Calculated properties

We ran VASP (PBEsol with hybrid band edges) on a crystal of WS2 grown at anion share 1 and a temperature of 800 °C, with tantalum doping of 10^18.5 per cm³ and found that its log10 of the hole concentration in cm⁻³ is 17.21 and its supersaturation in energy terms is -0.607 eV.
We ran HSE (33% exact exchange) defect energies in mass action on a crystal of GaAs grown at anion share 0.67 and a temperature of 1000 °C, with beryllium doping of 10^20.6 per cm³ and found that its log10 of the hole concentration in cm⁻³ is 20.45.
We ran VASP (PBEsol with hybrid band edges) on a crystal of GaAs grown at anion share 0 and a temperature of 480 °C, with germanium doping of 10^18.5 per cm³ and found that its log10 of the hole concentration in cm⁻³ is 17.77, its log10 of the number of compensating elementary charges per cm³ is 18.04, its common logarithm of the solubility per cubic centimeter is 18.92 and its supersaturation in energy terms is -0.0667 eV.
We ran HSE (25% exact exchange in Si, 33% in Ge) defect energies in mass action on as-grown Si:Ga (Ga concentration 10^19.1 cm⁻³, growth at 950 °C) and found that its log10 of the hole concentration in cm⁻³ is 19.04.
When SnS, doped with 10^20.22 cm⁻³ K, grown at 700 °C with anion share 1 is calculated with VASP (PBEsol with hybrid band edges), the log10 of the hole concentration in cm⁻³ is 20.24 and the log10 of the number of compensating elementary charges per cm³ is 16.41.
We ran our DFT code (r²SCAN) on a crystal of ZnTe grown at anion share 0.66 and a temperature of 1000 °C, with arsenic doping of 10^18 per cm³ and found that its log10 of the hole concentration in cm⁻³ is 18.90, its acceptor ionisation energy is 0.0447 eV, its common logarithm of the solubility per cubic centimeter is 20.04 and its supersaturation in energy terms is -0.781 eV.
When GaAs with 40% GaP, doped with 10^18.5 cm⁻³ Be, grown at 1000 °C with anion share 0.25 is calculated with VASP (PBEsol with hybrid band edges), the log10 of the hole concentration in cm⁻³ is 18.50, the log10 of the number of compensating elementary charges per cm³ is 14.44 and the supersaturation in energy terms is -0.683 eV.
When BAs, doped with 10^19 cm⁻³ Be, grown at 880 °C with anion share 0.2 is calculated with VASP (PBEsol with hybrid band edges), the log10 of the hole concentration in cm⁻³ is 19.00, the acceptor ionisation energy is 0.0474 eV and the supersaturation in energy terms is -0.0796 eV.
We ran VASP (PBEsol) on Na-doped (10^18.55 cm⁻³) SnS alloyed with 10% SnSe and grown at 400 °C with an anion share of 0.85 and found that its log10 of the hole concentration in cm⁻³ is 19.17, its acceptor ionisation energy is 0.00140 eV, its common logarithm of the solubility per cubic centimeter is 20.28 and its supersaturation in energy terms is -0.419 eV.
When boron-doped diamond (C) with [B] = 10^20.05 cm⁻³ grown at 1700 °C is calculated with HSE (25% exact exchange, 33% in cubic BN) defect energies in mass action, the log10 of the hole concentration in cm⁻³ is 18.89, the common logarithm of the solubility per cubic centimeter is 19.82 and the supersaturation in energy terms is 0.175 eV.
We ran our DFT code (r²SCAN) on hexagonal 4H-SiC with Ga at a doping level of 10^17.4 cm⁻³ (growth conditions: 1525 °C, anion share 1) and found that its log10 of the hole concentration in cm⁻³ is 16.87 and its supersaturation in energy terms is -0.962 eV.
When a crystal of GaSe grown at anion share 1 and a temperature of 900 °C, with cadmium doping of 10^18.1 per cm³ is calculated with VASP (PBEsol with hybrid band edges), the log10 of the hole concentration in cm⁻³ is 16.64, the log10 of the number of compensating elementary charges per cm³ is 17.51 and the supersaturation in energy terms is 0.0650 eV.